DFT results

| Compound | Functional | d(V-Cl) to the leaving ligand in the reactant [Å] | Cumulative Wiberg-Mayer bond order of the leaving ligand to the remaining fragment | Relaxed stretching force constant of the bond being broken [N/m] | sum of Bader atomic charges over the leaving ligand in the reactant [e] | non-ZPE-corrected dissociation energy to fragments in their unrelaxed geometries [kJ mol⁻¹] |
|---|---|---|---|---|---|---|
| gas-phase reaction VOCl3 → VOCl2 + Cl | PBE0-D3(BJ) | 2.128 | 0.99 | 281 | -0.46 | 343 |